Dy in Im3̄m, no. 229 by DFT-r2SCAN => unscreened plasma energy of the conduction electrons 4.73 eV, lowest volume plasmon energy Ep 5.81 eV, solar absorptance of an opaque sample 45 %, VLT (10 nm film) 32 %, ⟨ε2^inter⟩ (800–2500 nm) 13